Simulation summary

## Mg2Pt6B in Fm-3m, neutral B vacancy, 36-atom cell
DFT-r2SCAN results
near-Fermi-level density of states (DOS, window half-width ≈ 0.4 eV): 0.596 states/eV per atom

## LaRu<sub>2</sub>B<sub>2</sub>, (010) surface slab, thickness ≈ 9 Å, Ce substituted for the outermost La
DFT-PBEsol results
net magnetization: 0.06 μB/atom

## Ge2SiN4 in I-42d
DFT-r2SCAN results
lattice parameter a: 6.728 angstrom
c lattice constant: 6.610 angstrom

## beta-Ga<sub>2</sub>Se<sub>3</sub>, Mo<sub>Ga</sub> center (site 1 of 2), 1 of 12 replaced
DFT-HSE06 results
energy of substitution: 2.40 eV

## Cr<sub>2</sub>CoGaO<sub>6</sub> in R3, #146, Ni<sub>Co</sub> center, 25% Ni doping
DFT-r2SCAN results
total magnetic moment per cell: 31 μ_B
maximum spin magnetic moment on a single atom: 2.505 μ_B

## Zr<sub>8</sub>N<sub>2</sub>O(010) surface in C2/m, #12, d<sub>slab</sub> = 11.5 Å
r2SCAN+rVV10 results
WF: 3.06 eV

## IrO<sub>2</sub> in P4<sub>2</sub>/mnm, #136, Co<sub>Ir</sub> center, 25% Co doping
DFT-PBEsol results
near-Fermi-level density of states (DOS, window half-width ≈ 0.4 eV): 0.534 states/eV per atom

## Zr<sub>2</sub>TiGeO<sub>8</sub>(010) surface in Cmmm, #65, d<sub>slab</sub> = 10.0 Å
MACE-MPA-0 (machine-learned potential) results
γ<sub>surf</sub>: 0.87 J/m^2

## Ir<sub>3</sub>Co in R-3m, #166
DFT-r2SCAN results
volume per atom: 13.5 Å³ per atom

## ScIn<sub>3</sub>GaN<sub>5</sub> in R3m, #160, V<sub>In</sub>[0] center (site 2 of 3), cell size N<sub>atoms</sub> = 30
DFT-PBEsol results
total magnetic moment per cell: 3 μ_B
maximum spin magnetic moment on a single atom: 0.606 μ_B

## CoO<sub>8</sub>Cl<sub>2</sub>, two-dimensional (2D) nanosheet
DFT-PBEsol results
ionization potential (IP): 6.91 eV

## Ta<sub>2</sub>HfVC<sub>3</sub> in P1, #1
AM05 results
near-Fermi-level density of states (DOS, window half-width ≈ 0.4 eV): 0.408 states/eV per atom